When a (101̄4) slab of rhombohedral BaZr(BO₃)₂ in #167 (top layer O, then B, O, O and BaZr) is calculated with r²SCAN, the γ_surf is 0.74 J/m2.
When a (11̄2) slab of triclinic La₄Co₃MnO₁₂ in #2 (top layer 4 O, then O) is calculated with r²SCAN, the γ_surf is 1.22 J/m2.
When a (101̄1) slab of rhombohedral Ba₄YMn₃O₁₂ in #166 (top layer half a plane of Y, then Ba) is calculated with r²SCAN, the γ_surf is 1.09 J/m2.
When a (101) slab of orthorhombic YRuB₂ in #62 (top layer YRu, then Y) is calculated with r²SCAN, the γ_surf is 1.78 J/m2.
We ran r²SCAN on a (311) slab of cubic CaY₂O₄ in #227 (top layer half a plane of Y, then 3 O) and found that its γ_surf is 1.38 J/m2.
When a (012) slab of orthorhombic HgGeS in #59 (top layer Ge, then Hg) is calculated with r2SCAN+rVV10, the γ_surf is 0.30 J/m2.
We ran r²SCAN on a (001) slab of monoclinic Ba₄GaO in #11 (top layer BaO, then Ba) and found that its γ_surf is 0.37 J/m2.
We ran r2SCAN+U on a (011̄2) slab of rhombohedral GaCr(BO₃)₂ in #148 (top layer half a plane of O, then half a plane of B₂O₂, half a plane of O and GaCr) and found that its γ_surf is 1.35 J/m2.